Simulation summary

At the r²SCAN level, a selenium dopant on a cadmium site (SeCd) in stannite CdCu2GeTe4 (on 1 of 4 sublattice sites) (remark: doubtful: the k-mesh, or the interpolation on it, may be too coarse) shows a length of lattice vector a of 6.248 angstrom and a c lattice constant of 11.84 angstrom. According to HSE, the (100) surface of Au3Al2 (space group Pnma) (6.0 Å film) has an electronic density of states near the Fermi level (within about 0.2 eV) of 0.339 states/eV per atom. At the r2SCAN+SOC level, Hg substituting for In (site 4 of 4) in Ca2LaIn9 (space group P4/mmm) (1 in 18) (remark: doubtful: it includes the strain energy of another functional's geometry) shows a ΔE_sub of 0.04 eV. At the r2SCAN+rVV10 level, Sr2PbGe2 (space group Cmmm) shows an electronic density of states near the Fermi level (within about 0.2 eV) of 0.350 states/eV per atom. As measured, bulk Al2Se3 (defect wurtzite, P63mc) has a band gap of 3.1 eV (300 K). At the sX-LDA level, a 2D form of Al2Se3 (space group P3m1) (2L) (remark: doubtful: the gap is so narrow that the bands may be crossed or inverted) shows a theoretical lowest direct bandgap of 0.527 eV. According to SG4, a hafnium dopant on a titanium site (HfTi) in cubic Laves phase Co2Ti (on 1 of 8 sublattice sites) has an electronic density of states near the Fermi level (within about 0.4 eV) of 1.382 states/eV per atom. At the HISS level, a (100) slab of GaPd2Y (ca. 7 Å thick, outermost gallium exchanged for aluminum) shows an electronic density of states near the Fermi level (within about 0.2 eV) of 0.529 states/eV per atom. According to N12, the (100) surface of La3B2N4 (space group Immm) (5.4 Å film) (remark: doubtful: the cells may differ in a second way, such as a distortion that only some of them made, so their differences needn't come from the stated change) has a WF of 2.79 eV. At the r2SCAN+D3(BJ) level, Al2SeSTe (space group Cc) (remark: doubtful: it includes the strain energy of another functional's geometry) shows a ΔHf of -0.96 eV atom⁻¹. According to r2SCAN+D3(BJ), a neutral oxygen vacancy defect (VO) (site 5 of 6) in ZnLiBO3 (space group P-1) (48-atom cell, chemical potentials of the pure elements) has a formation enthalpy of 5.72 eV. At the r2SCAN+SOC level, the (11-20) face of PdLaP (space group P63/mmc) (film 8.5 angstroms in thickness) shows an E_vac − E_CBM of 3.05 eV. At the HSEsol level, the (1 0 0) face of Mn2CrSrF8 (space group Cmmm) (film 3.5 angstroms in thickness) (remark: not the ground state) shows a net magnetic moment μ of 1.17 Bohr magnetons per atom. At the r²SCAN level, a zirconium dopant on a titanium site (ZrTi) in L12 Co3Ti (on 1 of 8 sublattice sites) (remark: doubtful) shows a length of lattice vector a of 3.607 angstrom, an average distance from the impurity site to the 12 nearest atoms of 2.617 angstrom and a relative change in volume per atom of 1.547 %. At the GGA-PBEsol level, InZn7Ca2 (space group P-4m2) shows an electronic density of states near the Fermi level (within about 0.4 eV) of 0.446 states/eV per atom. At the r2SCAN+D3(BJ) level, neutral antisite mercury on the zinc sublattice (HgZn) (site 4 of 4) in Zn4Hg2STe5 (space group Cm) (36-atom cell, chemical potentials of the pure elements) (remark: doubtful: it includes the strain energy of another functional's geometry) shows a formation enthalpy of 0.82 eV. According to HSE, the (1 1 0) face of LaMg5Sr4 (space group P4/mmm) (film 8.6 angstroms in thickness) has a theoretical bandgap of 0.00 eV.